CuCo2Y2 (#71), on the lattice of Y2Ir2Cu / GGA-PBEsol / density of states within about 0.2 eV of the Fermi level 0.910 states/eV per atom / spin polarisation near the Fermi level -23.30 % / largest spin moment on one atom 0.329 μB
AlCa3 (#221) / PET-OMat-S (machine-learned potential) / bulk modulus 24 GPa
Ga3Ba2Si (#191) / r²SCAN / volume 27.8 Å³/atom
Be2AsN3 (#36) / GGA-PBEsol / hole mass (harmonic mean over directions) 0.803 m_e / shear modulus (Hill average) 153.4 GPa / Young's modulus (Hill average) 365.8 GPa / Poisson's ratio (Hill average) 0.192 / longitudinal speed of sound in a polycrystal 9.635 km/s